1. NaRbS (P42/mmc): DFT (PBEsol) hole eff. mass (directional harmonic avg.) 2.270 m_0